Relaxed structures from a DFT study of Mn substituting for Al at the coincidence interface of NiAl(110) with N-terminated wurtzite AlN(000-1)

They can include metastable forms and reference structures, such as a clean host or a free molecule. Learned potentials proposed many of the starting structures, and made any amorphous part.

A slab (Al97MnN44Ni54, net moment 11.3 μB), relaxed in r2SCAN with the first 38 atoms held:
196
Lattice="0 8.0993 0 -11.4542 0 0 0 0 35.66" pbc="T T F"
N -9.78 0.406 13.835
N -4.585 1.871 13.835
N -7.696 2.583 13.781
N -10.831 3.317 13.76
N -2.509 4.079 13.802
N -5.62 4.825 13.829
N -8.712 5.543 13.826
N -0.382 6.274 13.809
N -3.549 7.023 13.772
N -6.683 7.758 13.758
N -1.451 1.138 13.863
Al -2.155 5.847 14.304
Al -3.206 0.655 14.429
Al -6.334 1.389 14.372
Al -9.443 2.183 14.405
Al -10.458 5.036 14.375
Al -5.301 6.611 14.374
Al -1.115 2.923 14.454
Al -4.247 3.633 14.496
Al -7.349 4.309 14.469
Al -8.4 7.311 14.474
Al -0.059 8.02 14.504
Ni -9.267 3.592 16.743
Ni -6.362 7.704 16.664
Ni -3.523 7.71 16.779
Al -7.821 1.606 16.923
Al -4.938 1.633 16.898
Al -2.098 1.623 16.938
Ni -6.432 3.643 16.889
Ni -0.684 3.629 16.87
Ni -3.584 3.658 16.941
Ni -9.199 7.661 16.92
Al -10.706 1.596 16.952
Al -10.674 5.668 17.004
Al -7.819 5.661 16.959
Al -4.978 5.652 16.973
Al -2.094 5.662 17.019
Ni -0.631 7.693 16.954
N -6.326 1.444 6.546
N -4.243 3.665 6.541
N -10.492 5.133 6.516
N -0.078 8.073 6.501
N -3.202 0.722 6.624
N -9.449 2.193 6.629
N -1.124 2.918 6.631
N -7.367 4.394 6.619
N -2.156 5.873 6.64
N -5.283 6.605 6.552
N -8.406 7.347 6.626
Al -9.85 0.407 6.948
Al -1.402 1.105 6.947
Al -4.622 1.936 6.921
Al -5.57 4.858 6.919
Al -0.35 6.331 6.905
Al -6.606 7.797 6.928
Al -7.655 2.588 6.962
Al -10.818 3.433 6.965
Al -2.547 4.087 6.974
Al -8.801 5.558 6.953
Al -3.589 7.039 6.977
N -9.772 0.399 8.893
N -1.465 1.147 8.892
N -4.56 1.859 8.895
N -7.714 2.622 8.901
N -10.828 3.327 8.91
N -2.482 4.088 8.912
N -5.63 4.804 8.892
N -8.729 5.556 8.896
N -0.418 6.29 8.902
N -3.518 7.028 8.92
N -6.676 7.759 8.903
Al -3.197 0.696 9.441
Al -6.317 1.422 9.38
Al -9.447 2.153 9.433
Al -1.121 2.893 9.439
Al -4.247 3.627 9.395
Al -7.361 4.376 9.435
Al -10.489 5.109 9.389
Al -2.142 5.844 9.442
Al -5.292 6.57 9.38
Al -8.406 7.314 9.431
Al -0.08 8.052 9.394
N -6.322 1.446 11.326
N -9.449 2.172 11.346
N -4.25 3.654 11.337
N -10.48 5.123 11.338
N -5.29 6.594 11.326
N -8.425 7.333 11.349
N -0.082 8.081 11.344
N -3.198 0.718 11.366
N -1.13 2.911 11.353
N -7.366 4.388 11.355
N -2.156 5.861 11.37
Al -6.671 7.782 11.837
Al -9.792 0.42 11.903
Al -1.453 1.159 11.92
Al -4.584 1.901 11.886
Al -7.701 2.623 11.862
Al -10.831 3.36 11.855
Al -2.51 4.093 11.883
Al -5.62 4.838 11.889
Al -8.735 5.573 11.894
Al -0.396 6.315 11.871
Al -3.549 7.052 11.851
Ni -9.241 1.586 18.946
Ni -6.387 1.63 18.949
Al -10.672 3.628 18.893
Al -7.84 3.628 18.891
Al -4.979 3.64 18.933
Al -2.098 3.641 18.927
Al -10.669 7.684 18.94
Al -7.79 7.687 18.892
Al -4.976 7.698 18.852
Al -2.121 7.695 18.91
Ni -3.548 1.632 18.977
Ni -0.673 1.608 18.973
Ni -6.402 5.649 19.004
Ni -9.224 5.661 18.997
Ni -3.56 5.672 18.973
Ni -0.652 5.666 18.975
Ni -9.249 3.633 20.928
Ni -0.659 3.637 20.938
Ni -6.386 7.688 20.925
Ni -3.545 7.69 20.928
Al -10.682 1.612 20.962
Al -7.821 1.609 20.959
Al -4.967 1.613 20.967
Al -2.101 1.615 20.974
Ni -6.403 3.638 20.972
Ni -3.534 3.641 20.973
Al -10.682 5.659 20.985
Al -7.826 5.662 20.997
Al -4.963 5.665 20.988
Al -2.097 5.664 20.981
Ni -9.24 7.687 20.975
Ni -0.67 7.689 20.956
Ni -9.253 1.598 22.972
Ni -6.395 1.622 22.969
Ni -3.538 1.617 22.984
Ni -0.657 1.601 22.985
Al -10.68 3.636 22.981
Al -7.844 3.633 22.986
Al -4.971 3.637 22.994
Al -2.075 3.64 22.992
Ni -6.398 5.642 23.003
Ni -9.263 5.67 23.026
Ni -3.528 5.651 23.002
Ni -0.653 5.669 23.015
Al -10.679 7.684 22.986
Al -7.809 7.686 22.996
Al -4.975 7.685 22.981
Al -2.108 7.683 22.985
Al -10.674 1.645 25.009
Al -7.816 1.605 24.989
Al -4.99 1.625 25.01
Al -2.109 1.593 24.975
Ni -9.235 3.634 25.019
Ni -6.443 3.646 25.031
Ni -3.53 3.645 24.988
Ni -0.634 3.637 25.03
Al -7.821 5.673 25.018
Al -4.981 5.668 25.016
Al -2.094 5.695 25.021
Ni -9.256 7.685 25.033
Ni -3.587 7.693 25.009
Ni -0.608 7.689 24.994
Al -10.672 5.624 25.072
Ni -6.398 7.694 25.051
Ni -9.266 1.579 26.934
Ni -0.69 1.658 26.932
Ni -3.533 1.624 26.974
Ni -6.428 1.667 27.029
Al -4.945 3.659 26.975
Al -2.103 3.668 26.967
Ni -9.183 5.713 27.024
Ni -6.441 5.664 27.039
Ni -3.567 5.7 27.011
Ni -0.651 5.669 27.033
Mn -2.081 7.704 26.988
Ni -10.594 3.659 27.109
Al -10.653 7.695 27.103
Al -7.824 7.738 27.11
Al -5.024 7.715 27.119
Al -7.943 3.564 27.152
Al -10.758 1.821 28.843
Ni -6.201 3.728 28.896
Ni -3.499 3.679 28.918
Ni -0.821 3.686 28.88
Ni -3.481 7.729 28.927
Ni -0.715 7.733 28.922
Al -4.924 1.649 29.035
Al -10.656 5.516 28.979
Al -2.112 1.647 29.118
Al -7.888 5.435 29.057
Al -4.92 5.722 29.111
Al -2.101 5.714 29.135

A slab (Al97MnN44Ni54, net moment 11.5 μB), relaxed in r2SCAN with the first 38 atoms held:
196
Lattice="0 8.0993 0 -11.4542 0 0 0 0 35.66" pbc="T T F"
N -9.78 0.406 13.835
N -4.585 1.871 13.835
N -7.696 2.583 13.781
N -10.831 3.317 13.76
N -2.509 4.079 13.802
N -5.62 4.825 13.829
N -8.712 5.543 13.826
N -0.382 6.274 13.809
N -3.549 7.023 13.772
N -6.683 7.758 13.758
N -1.451 1.138 13.863
Al -2.155 5.847 14.304
Al -3.206 0.655 14.429
Al -6.334 1.389 14.372
Al -9.443 2.183 14.405
Al -10.458 5.036 14.375
Al -5.301 6.611 14.374
Al -1.115 2.923 14.454
Al -4.247 3.633 14.496
Al -7.349 4.309 14.469
Al -8.4 7.311 14.474
Al -0.059 8.02 14.504
Ni -9.267 3.592 16.743
Ni -6.362 7.704 16.664
Ni -3.523 7.71 16.779
Al -7.821 1.606 16.923
Al -4.938 1.633 16.898
Al -2.098 1.623 16.938
Ni -6.432 3.643 16.889
Ni -0.684 3.629 16.87
Ni -3.584 3.658 16.941
Ni -9.199 7.661 16.92
Al -10.706 1.596 16.952
Al -10.674 5.668 17.004
Al -7.819 5.661 16.959
Al -4.978 5.652 16.973
Al -2.094 5.662 17.019
Ni -0.631 7.693 16.954
N -6.326 1.444 6.546
N -4.243 3.665 6.541
N -10.492 5.133 6.515
N -0.078 8.073 6.501
N -3.202 0.723 6.624
N -9.449 2.194 6.629
N -1.124 2.918 6.631
N -7.367 4.394 6.619
N -2.156 5.873 6.64
N -5.283 6.605 6.553
N -8.406 7.347 6.626
Al -9.85 0.407 6.948
Al -1.403 1.105 6.947
Al -4.621 1.936 6.921
Al -5.57 4.859 6.919
Al -0.35 6.331 6.904
Al -6.606 7.797 6.928
Al -7.655 2.588 6.962
Al -10.818 3.434 6.965
Al -2.547 4.087 6.974
Al -8.801 5.559 6.952
Al -3.588 7.039 6.977
N -9.772 0.4 8.892
N -1.465 1.147 8.892
N -4.56 1.859 8.895
N -7.714 2.622 8.901
N -10.828 3.327 8.91
N -2.482 4.087 8.912
N -5.63 4.804 8.892
N -8.729 5.556 8.896
N -0.418 6.29 8.902
N -3.518 7.028 8.921
N -6.675 7.759 8.904
Al -3.197 0.696 9.441
Al -6.317 1.422 9.38
Al -9.447 2.153 9.433
Al -1.121 2.892 9.439
Al -4.247 3.627 9.395
Al -7.361 4.376 9.434
Al -10.489 5.109 9.389
Al -2.142 5.844 9.442
Al -5.292 6.57 9.38
Al -8.406 7.314 9.431
Al -0.08 8.052 9.394
N -6.322 1.446 11.326
N -9.449 2.172 11.346
N -4.25 3.654 11.337
N -10.48 5.123 11.338
N -5.29 6.594 11.326
N -8.425 7.332 11.349
N -0.082 8.081 11.344
N -3.198 0.718 11.366
N -1.13 2.911 11.353
N -7.366 4.388 11.355
N -2.156 5.861 11.37
Al -6.671 7.783 11.837
Al -9.792 0.419 11.903
Al -1.453 1.159 11.92
Al -4.584 1.901 11.886
Al -7.701 2.623 11.862
Al -10.831 3.36 11.855
Al -2.51 4.093 11.883
Al -5.62 4.838 11.889
Al -8.735 5.574 11.894
Al -0.396 6.315 11.871
Al -3.549 7.051 11.851
Ni -9.24 1.586 18.947
Ni -6.388 1.629 18.947
Al -10.67 3.628 18.892
Al -7.841 3.628 18.89
Al -4.98 3.64 18.932
Al -2.097 3.641 18.926
Al -10.669 7.684 18.94
Al -7.79 7.686 18.892
Al -4.976 7.698 18.854
Al -2.121 7.695 18.911
Ni -3.549 1.632 18.977
Ni -0.671 1.609 18.974
Ni -6.404 5.649 19.004
Ni -9.224 5.661 18.997
Ni -3.559 5.671 18.974
Ni -0.651 5.666 18.976
Ni -9.25 3.634 20.93
Ni -0.656 3.637 20.934
Ni -6.389 7.689 20.927
Ni -3.545 7.691 20.931
Al -10.68 1.612 20.962
Al -7.824 1.609 20.96
Al -4.97 1.613 20.965
Al -2.099 1.614 20.972
Ni -6.407 3.638 20.97
Ni -3.534 3.642 20.968
Al -10.681 5.66 20.986
Al -7.828 5.663 20.999
Al -4.965 5.666 20.986
Al -2.095 5.666 20.98
Ni -9.24 7.686 20.974
Ni -0.666 7.689 20.959
Ni -9.255 1.598 22.978
Ni -6.398 1.619 22.969
Ni -3.541 1.618 22.974
Ni -0.65 1.603 22.98
Al -10.677 3.637 22.986
Al -7.845 3.634 22.988
Al -4.974 3.637 22.986
Al -2.071 3.641 22.984
Ni -6.4 5.646 23.003
Ni -9.265 5.671 23.029
Ni -3.529 5.653 22.992
Ni -0.646 5.672 23.015
Al -10.68 7.685 22.995
Al -7.813 7.687 23.001
Al -4.973 7.686 22.983
Al -2.105 7.684 22.985
Al -2.111 1.609 24.947
Al -10.676 1.642 25.017
Al -7.817 1.606 24.993
Al -4.988 1.619 25.007
Ni -9.232 3.637 25.031
Ni -6.438 3.645 25.026
Ni -3.537 3.644 24.975
Ni -0.624 3.637 25.038
Al -7.825 5.671 25.022
Al -4.973 5.67 25.006
Al -2.089 5.675 24.999
Ni -9.261 7.684 25.046
Ni -3.571 7.691 25.02
Ni -0.623 7.689 25.02
Al -10.673 5.627 25.083
Ni -6.397 7.692 25.054
Ni -9.265 1.582 26.94
Ni -0.726 1.631 26.918
Al -2.115 3.662 26.944
Ni -3.514 1.606 26.966
Ni -6.426 1.664 27.029
Al -4.938 3.657 26.962
Ni -9.182 5.707 27.043
Ni -6.422 5.662 27.015
Ni -3.542 5.711 27
Ni -0.669 5.677 27.045
Al -2.095 7.697 26.963
Ni -10.605 3.654 27.122
Al -10.64 7.687 27.129
Al -7.825 7.737 27.119
Al -5.036 7.713 27.124
Al -7.939 3.567 27.164
Al -10.787 1.82 28.826
Ni -6.182 3.719 28.88
Ni -3.494 3.679 28.905
Ni -0.86 3.67 28.853
Ni -3.462 7.727 28.903
Ni -0.777 7.768 28.884
Al -4.917 1.65 29.024
Al -7.812 5.476 29.044
Mn -10.639 5.533 29.073
Al -4.904 5.714 29.09
Al -2.131 1.652 29.159
Al -2.096 5.717 29.162

A slab (Al97MnN44Ni54, net moment 11.3 μB), relaxed in r2SCAN with the first 38 atoms held:
196
Lattice="0 8.0993 0 -11.4542 0 0 0 0 35.66" pbc="T T F"
N -9.78 0.406 13.835
N -4.585 1.871 13.835
N -7.696 2.583 13.781
N -10.831 3.317 13.76
N -2.509 4.079 13.802
N -5.62 4.825 13.829
N -8.712 5.543 13.826
N -0.382 6.274 13.809
N -3.549 7.023 13.772
N -6.683 7.758 13.758
N -1.451 1.138 13.863
Al -2.155 5.847 14.304
Al -3.206 0.655 14.429
Al -6.334 1.389 14.372
Al -9.443 2.183 14.405
Al -10.458 5.036 14.375
Al -5.301 6.611 14.374
Al -1.115 2.923 14.454
Al -4.247 3.633 14.496
Al -7.349 4.309 14.469
Al -8.4 7.311 14.474
Al -0.059 8.02 14.504
Ni -9.267 3.592 16.743
Ni -6.362 7.704 16.664
Ni -3.523 7.71 16.779
Al -7.821 1.606 16.923
Al -4.938 1.633 16.898
Al -2.098 1.623 16.938
Ni -6.432 3.643 16.889
Ni -0.684 3.629 16.87
Ni -3.584 3.658 16.941
Ni -9.199 7.661 16.92
Al -10.706 1.596 16.952
Al -10.674 5.668 17.004
Al -7.819 5.661 16.959
Al -4.978 5.652 16.973
Al -2.094 5.662 17.019
Ni -0.631 7.693 16.954
N -6.326 1.444 6.546
N -4.243 3.665 6.54
N -10.492 5.133 6.515
N -0.078 8.073 6.5
N -3.202 0.723 6.625
N -9.449 2.193 6.63
N -1.124 2.918 6.63
N -7.367 4.394 6.618
N -2.156 5.873 6.64
N -5.283 6.605 6.552
N -8.406 7.347 6.626
Al -9.85 0.406 6.949
Al -1.402 1.105 6.947
Al -4.622 1.937 6.921
Al -5.57 4.858 6.918
Al -0.35 6.331 6.904
Al -6.605 7.796 6.928
Al -7.655 2.588 6.962
Al -10.818 3.433 6.965
Al -2.547 4.087 6.973
Al -8.801 5.558 6.952
Al -3.589 7.039 6.977
N -9.772 0.4 8.893
N -1.465 1.147 8.892
N -4.56 1.859 8.895
N -7.714 2.622 8.902
N -10.828 3.327 8.909
N -2.482 4.088 8.911
N -5.63 4.804 8.892
N -8.729 5.556 8.896
N -0.418 6.29 8.902
N -3.518 7.028 8.921
N -6.675 7.759 8.903
Al -3.197 0.696 9.441
Al -6.317 1.422 9.38
Al -9.447 2.153 9.433
Al -1.122 2.893 9.438
Al -4.247 3.627 9.395
Al -7.361 4.376 9.434
Al -10.489 5.109 9.389
Al -2.142 5.844 9.442
Al -5.292 6.57 9.381
Al -8.406 7.314 9.431
Al -0.08 8.052 9.394
N -6.322 1.446 11.326
N -9.449 2.172 11.346
N -4.25 3.654 11.337
N -10.48 5.123 11.338
N -5.29 6.594 11.326
N -8.425 7.333 11.349
N -0.082 8.081 11.344
N -3.198 0.718 11.366
N -1.13 2.911 11.352
N -7.366 4.388 11.355
N -2.156 5.861 11.37
Al -6.671 7.783 11.837
Al -9.792 0.419 11.903
Al -1.453 1.159 11.92
Al -4.584 1.901 11.886
Al -7.701 2.623 11.862
Al -10.831 3.359 11.854
Al -2.51 4.093 11.882
Al -5.62 4.838 11.889
Al -8.735 5.574 11.894
Al -0.396 6.315 11.871
Al -3.549 7.051 11.851
Ni -9.239 1.586 18.946
Ni -6.387 1.629 18.947
Al -10.67 3.628 18.892
Al -7.838 3.628 18.892
Al -4.98 3.64 18.934
Al -2.099 3.641 18.927
Al -10.669 7.684 18.94
Al -7.789 7.686 18.891
Al -4.975 7.698 18.851
Al -2.121 7.695 18.911
Ni -3.549 1.632 18.976
Ni -0.673 1.609 18.973
Ni -6.402 5.649 19.004
Ni -9.222 5.662 18.997
Ni -3.56 5.671 18.974
Ni -0.653 5.665 18.976
Ni -9.247 3.633 20.927
Ni -0.659 3.637 20.933
Ni -6.385 7.688 20.918
Ni -3.546 7.69 20.929
Al -10.68 1.612 20.958
Al -7.819 1.61 20.961
Al -4.968 1.614 20.967
Al -2.104 1.614 20.973
Ni -6.401 3.638 20.98
Ni -3.536 3.641 20.974
Al -10.681 5.66 20.983
Al -7.823 5.662 21
Al -4.964 5.665 20.989
Al -2.099 5.665 20.982
Ni -9.239 7.687 20.974
Ni -0.671 7.69 20.96
Ni -9.254 1.597 22.971
Ni -6.39 1.62 22.974
Ni -3.545 1.619 22.987
Ni -0.654 1.602 22.974
Al -10.678 3.636 22.975
Al -7.841 3.634 22.991
Al -4.973 3.637 23.005
Al -2.074 3.64 22.985
Ni -6.391 5.645 23.012
Ni -9.266 5.671 23.024
Ni -3.534 5.651 23.006
Ni -0.65 5.67 23.008
Al -10.683 7.685 22.991
Al -7.811 7.686 22.99
Al -4.969 7.686 22.982
Al -2.11 7.684 22.987
Al -10.678 1.638 25.003
Al -7.815 1.608 24.985
Al -4.986 1.608 25.038
Al -2.104 1.61 24.951
Ni -9.243 3.634 25.017
Ni -6.438 3.648 25.043
Ni -3.528 3.645 24.989
Ni -0.62 3.634 25.023
Al -7.824 5.671 25.013
Al -4.975 5.685 25.044
Al -2.087 5.674 24.998
Ni -9.259 7.686 25.033
Ni -6.406 7.691 25.016
Ni -3.563 7.693 25.021
Ni -0.629 7.687 25.016
Al -10.676 5.629 25.072
Ni -9.27 1.582 26.925
Ni -0.702 1.628 26.916
Ni -3.477 1.629 26.974
Ni -6.45 1.694 27.033
Al -4.928 3.661 26.976
Al -2.074 3.663 26.964
Ni -6.465 5.642 27.044
Ni -9.189 5.718 27.017
Ni -3.5 5.689 27.01
Ni -0.671 5.693 27.026
Al -2.099 7.703 26.982
Ni -10.607 3.661 27.108
Al -10.634 7.695 27.112
Al -7.804 7.74 27.1
Al -7.963 3.571 27.155
Mn -5.055 7.715 27.166
Al -10.767 1.823 28.821
Ni -6.2 3.725 28.889
Ni -3.48 3.679 28.914
Ni -0.82 3.692 28.891
Ni -3.43 7.729 28.942
Ni -0.735 7.738 28.895
Al -4.912 1.648 28.994
Al -10.658 5.525 28.964
Al -7.89 5.435 29.065
Al -4.911 5.718 29.064
Al -2.096 1.65 29.16
Al -2.085 5.717 29.18

A slab (Al97MnN44Ni54, net moment 11.6 μB), relaxed in r2SCAN with the first 38 atoms held:
196
Lattice="0 8.0993 0 -11.4542 0 0 0 0 35.66" pbc="T T F"
N -9.78 0.406 13.835
N -4.585 1.871 13.835
N -7.696 2.583 13.781
N -10.831 3.317 13.76
N -2.509 4.079 13.802
N -5.62 4.825 13.829
N -8.712 5.543 13.826
N -0.382 6.274 13.809
N -3.549 7.023 13.772
N -6.683 7.758 13.758
N -1.451 1.138 13.863
Al -2.155 5.847 14.304
Al -3.206 0.655 14.429
Al -6.334 1.389 14.372
Al -9.443 2.183 14.405
Al -10.458 5.036 14.375
Al -5.301 6.611 14.374
Al -1.115 2.923 14.454
Al -4.247 3.633 14.496
Al -7.349 4.309 14.469
Al -8.4 7.311 14.474
Al -0.059 8.02 14.504
Ni -9.267 3.592 16.743
Ni -6.362 7.704 16.664
Ni -3.523 7.71 16.779
Al -7.821 1.606 16.923
Al -4.938 1.633 16.898
Al -2.098 1.623 16.938
Ni -6.432 3.643 16.889
Ni -0.684 3.629 16.87
Ni -3.584 3.658 16.941
Ni -9.199 7.661 16.92
Al -10.706 1.596 16.952
Al -10.674 5.668 17.004
Al -7.819 5.661 16.959
Al -4.978 5.652 16.973
Al -2.094 5.662 17.019
Ni -0.631 7.693 16.954
N -6.326 1.444 6.546
N -4.243 3.665 6.54
N -10.492 5.133 6.516
N -0.078 8.073 6.5
N -3.202 0.723 6.625
N -9.449 2.194 6.63
N -1.124 2.918 6.63
N -7.367 4.394 6.618
N -2.156 5.873 6.64
N -5.283 6.605 6.553
N -8.406 7.347 6.626
Al -9.85 0.406 6.948
Al -1.402 1.105 6.947
Al -4.622 1.937 6.921
Al -5.57 4.859 6.919
Al -0.35 6.332 6.904
Al -6.605 7.797 6.928
Al -7.655 2.588 6.962
Al -10.818 3.434 6.965
Al -2.547 4.087 6.973
Al -8.801 5.558 6.952
Al -3.589 7.039 6.977
N -9.772 0.4 8.893
N -1.465 1.147 8.892
N -4.56 1.859 8.895
N -7.714 2.622 8.901
N -10.828 3.327 8.91
N -2.481 4.088 8.911
N -5.63 4.804 8.892
N -8.729 5.556 8.896
N -0.418 6.29 8.902
N -3.518 7.028 8.921
N -6.675 7.759 8.903
Al -3.197 0.696 9.441
Al -6.317 1.422 9.38
Al -9.447 2.153 9.433
Al -1.122 2.893 9.439
Al -4.247 3.627 9.395
Al -7.361 4.376 9.434
Al -10.489 5.109 9.389
Al -2.142 5.844 9.442
Al -5.292 6.57 9.381
Al -8.406 7.314 9.431
Al -0.08 8.052 9.394
N -6.322 1.446 11.326
N -9.449 2.172 11.346
N -4.25 3.654 11.337
N -10.48 5.123 11.338
N -5.29 6.594 11.326
N -8.425 7.333 11.349
N -0.082 8.081 11.344
N -3.198 0.718 11.366
N -1.13 2.911 11.352
N -7.366 4.388 11.355
N -2.156 5.861 11.37
Al -6.671 7.783 11.837
Al -9.792 0.419 11.903
Al -1.453 1.159 11.92
Al -4.584 1.901 11.886
Al -7.701 2.623 11.862
Al -10.831 3.36 11.855
Al -2.51 4.093 11.882
Al -5.62 4.839 11.889
Al -8.735 5.574 11.894
Al -0.396 6.315 11.871
Al -3.549 7.051 11.851
Ni -9.24 1.586 18.945
Ni -6.388 1.628 18.946
Al -10.67 3.628 18.892
Al -7.839 3.628 18.89
Al -4.98 3.64 18.932
Al -2.098 3.641 18.926
Al -10.669 7.684 18.941
Al -7.79 7.686 18.893
Al -4.976 7.697 18.853
Al -2.121 7.694 18.91
Ni -3.549 1.632 18.975
Ni -0.672 1.609 18.972
Ni -6.403 5.648 19.005
Ni -9.223 5.661 18.998
Ni -3.56 5.671 18.976
Ni -0.652 5.666 18.977
Ni -9.247 3.632 20.925
Ni -0.658 3.637 20.933
Ni -6.387 7.687 20.926
Ni -3.546 7.689 20.929
Al -10.68 1.612 20.959
Al -7.821 1.608 20.959
Al -4.969 1.612 20.963
Al -2.101 1.613 20.97
Ni -6.404 3.636 20.973
Ni -3.536 3.641 20.97
Al -10.68 5.659 20.986
Al -7.825 5.662 21.002
Al -4.965 5.665 20.99
Al -2.098 5.664 20.983
Ni -9.239 7.686 20.977
Ni -0.669 7.689 20.959
Ni -9.253 1.597 22.973
Ni -6.392 1.619 22.967
Ni -3.542 1.614 22.972
Ni -0.655 1.6 22.974
Al -10.68 3.634 22.977
Al -7.841 3.634 22.987
Al -4.972 3.636 22.995
Al -2.076 3.639 22.986
Ni -6.394 5.647 23.015
Ni -3.533 5.649 23.004
Ni -9.264 5.67 23.03
Ni -0.65 5.669 23.013
Al -10.68 7.684 22.991
Al -7.809 7.685 22.999
Al -4.972 7.684 22.986
Al -2.109 7.681 22.985
Al -2.108 1.61 24.944
Al -10.678 1.641 25.009
Al -7.816 1.605 24.985
Al -4.984 1.62 25.011
Ni -9.24 3.631 25.009
Ni -6.433 3.647 25.034
Ni -3.537 3.646 24.993
Ni -0.631 3.635 25.025
Al -7.821 5.669 25.023
Al -4.977 5.671 25.031
Al -2.099 5.675 25.005
Ni -9.258 7.683 25.037
Ni -3.572 7.691 25.026
Ni -0.624 7.684 25.01
Al -10.676 5.623 25.079
Ni -6.395 7.694 25.056
Ni -9.266 1.576 26.935
Ni -0.714 1.636 26.919
Ni -3.496 1.62 26.955
Ni -6.427 1.652 27.015
Al -4.94 3.661 26.99
Al -2.091 3.669 26.96
Ni -9.186 5.709 27.027
Ni -3.55 5.713 27.035
Ni -0.681 5.691 27.031
Al -2.078 7.703 26.958
Al -7.954 3.56 27.125
Ni -10.607 3.659 27.107
Ni -6.45 5.653 27.055
Al -10.637 7.693 27.11
Al -7.822 7.73 27.117
Al -5.028 7.708 27.135
Al -10.775 1.82 28.826
Ni -6.256 3.64 28.865
Ni -3.479 3.669 28.906
Ni -0.822 3.7 28.881
Ni -0.736 7.739 28.892
Ni -3.406 7.769 28.885
Al -4.898 1.638 29.017
Al -10.671 5.537 28.968
Al -7.897 5.405 29.071
Al -2.097 1.666 29.161
Mn -4.979 5.742 29.186
Al -2.121 5.72 29.168
